Simulation summary

Q: What does r2SCAN+rVV10 give for C2H7BaO8P (P21/c)?
A: The mean net atomic charge of Ba from Bader analysis is 1.71 e, the mean net atomic charge of H from Bader analysis is 0.56 e, the mean net atomic charge of C from Bader analysis is 0.84 e, the mean net atomic charge of P from Bader analysis is 3.62 e and the mean net atomic charge of O from Bader analysis is -1.37 e.

Task: estimate the r2SCAN + SOC result for LiPdPSe4 (I4/mcm).
Answer: E_g (r2SCAN+SOC) 0.85 eV

Task: estimate the r2SCAN meta-GGA result for Ti5MoFe4 (P4/mmm, no. 123).
Answer: shear modulus 87.9 GPa, E 230 GPa, transverse contraction ratio 0.31, ρ 6.97 g/cm3, bulk modulus (K) 199 GPa and universal anisotropy 0.22

Task: estimate the r2SCAN meta-GGA result for LuTl3 (Pm-3m).
Answer: mean Lu Bader volume 17.8 Å^3 and mean Tl Bader volume 28.5 Å^3

Task: estimate the r2SCAN meta-GGA result for Li3Pa3USe8 (R-3m, no. 166).
Answer: plasma frequency ω_p 1.08 eV, r.m.s. Fermi speed 1.80 ×10⁵ m/s, λ × ρ_0 86.7 ×10⁻¹⁶ Ω m², minimum plasma frequency 1.02 eV, ω_p,max 1.19 eV and ρλ product along the best axis 82.4 ×10⁻¹⁶ Ω m²

Task: estimate the r2SCAN meta-GGA result for La2InSn (Amm2, no. 38).
Answer: stiffness coefficient c44 23.6 GPa, stiffness coefficient c55 20.5 GPa and stiffness coefficient c66 57.3 GPa

Task: estimate the r2SCAN meta-GGA result for V2FePt2 (C2/m).
Answer: interband ε_2 at 3 eV 20 and interband ε_2 at 5 eV 9.9

Task: estimate the r2SCAN+rVV10 result for Y8PdGe3Te4 (R-3m, no. 166).
Answer: g(E_F) 0.43 per eV per atom

Task: estimate the r2SCAN+rVV10 result for Cs3Pb2I2Br5 (I4/mmm).
Answer: splitting of the top two valence bands 0.28 eV

Q: What does r2SCAN+rVV10 shifted to the HSE06 gap give for Ba3Ag3InTe6 (Cmc2_1, no. 36)?
A: The static index of refraction (electronic only) is 2.83, the high-frequency dielectric constant is 8.03, the real part of the complex refractive index at 589 nm is 3.29, the birefringence Δn at long wavelengths is 0.049, the Δn at 589 nm is 0.056 and the direct absorption onset at α = 1 μm⁻¹ is 1.59 eV.

Task: estimate the r2SCAN meta-GGA result for YNiAl11 (C2/m, no. 12).
Answer: stiffness coefficient c46 -5.7 GPa

Task: estimate the r2SCAN meta-GGA result for BaMgAu4In2 (R-3m, no. 166).
Answer: Re(ε) at 633 nm -5.5 and absorptive part ε_2 of the complex permittivity for 633 nm light 23

Task: estimate the r2SCAN+U+rVV10 shifted to the HSE06 gap result for Li2TlMnCl6 (P-1, no. 2).
Answer: static index of refraction (electronic only) 1.97, high-frequency dielectric constant 3.88, real part of the complex refractive index at 589 nm 2.10, birefringence Δn at long wavelengths 0.288, Δn at 589 nm 0.697 and direct absorption onset at α = 1 μm⁻¹ 1.29 eV

Q: What does r2SCAN+U give for InWO4 (P2_1/c, no. 14)?
A: The density of states effective mass for electrons is 1.5 m₀, the effective density of states at the conduction band edge at room temperature is 4.6e+19 per cm³, the splitting between the lowest CB and the next like-spin CB is 0.31 eV, the m_h is 2.6 m₀, the m_dh* is 6.3 m₀ and the N_v at room temperature is 3.9e+20 per cm³.

Task: estimate the r2SCAN meta-GGA result for YCoPdGe2 (I-4m2, no. 119).
Answer: mean net atomic charge of Y from Bader analysis 1.74 e, mean net atomic charge of Co from Bader analysis -0.06 e, mean net atomic charge of Pd from Bader analysis -0.79 e and mean net atomic charge of Ge from Bader analysis -0.45 e

Task: estimate the r2SCAN meta-GGA result for ZrTi4N6 (Cmcm).
Answer: stiffness coefficient c11 601 GPa, stiffness coefficient c12 137 GPa, stiffness coefficient c13 145 GPa, stiffness coefficient c22 500 GPa, stiffness coefficient c23 156 GPa and stiffness coefficient c33 406 GPa

Q: What does r2SCAN meta-GGA give for Zr2TaAu (Pmmm, no. 47)?
A: The N(E_F) with SOC is 0.78 per eV per atom.

Q: What does r2SCAN+U give for Ba2UPuO6 (I4/m)?
A: The Ba 5p orbital occupancy per atom is 5.9, the mean energy of the filled barium 5p states measured from the valence band edge is -13.32 eV, the U 6d orbital occupancy per atom is 1.6, the mean energy of the filled uranium 6d states measured from the valence band edge is -4.90 eV, the U 5f orbital occupancy per atom is 2.6 and the mean energy of the filled uranium 5f states measured from the valence band edge is -2.54 eV.

Q: What does r2SCAN meta-GGA give for Ti3Rh4In (Pmma)?
A: The closest Ti–Rh contact distance is 2.61 angstrom and the closest Rh–In contact distance is 2.74 angstrom.

Task: estimate the r2SCAN meta-GGA result for VB (Pnma).
Answer: CIELAB lightness L* 77, CIELAB red-green coordinate a* 1, b* 1 and chroma C* 2

Q: What does r2SCAN meta-GGA give for Cs2Ti(BO3)2 (R-3m, no. 166)?
A: The density of states effective mass for electrons is 2.5 m₀, the effective density of states at the conduction band edge at room temperature is 9.9e+19 per cm³, the energy separation to the next conduction band is 0.43 eV, the m_h is 1.7 m₀, the m_dh* is 3.4 m₀ and the N_v at room temperature is 1.6e+20 per cm³.

Task: estimate the r2SCAN meta-GGA result for SmMn4Al8 (I4/mmm, no. 139).
Answer: net non-4f magnetic moment 0.00 μB per formula unit

Task: estimate the r2SCAN meta-GGA result for La3Ge2Si4 (C2/m, no. 12).
Answer: plasma frequency ω_p 4.82 eV, r.m.s. Fermi speed 6.15 ×10⁵ m/s, λ × ρ_0 14.1 ×10⁻¹⁶ Ω m², minimum plasma frequency 3.42 eV, ω_p,max 5.77 eV and ρλ product along the best axis 10.7 ×10⁻¹⁶ Ω m²

Q: What does r2SCAN meta-GGA give for CaNi2Cu4 (I4/mmm)?
A: The smallest nickel–nickel separation d_min is 2.40 angstrom, the smallest copper–copper separation d_min is 2.43 angstrom and the closest Ca–Cu contact distance is 2.68 angstrom.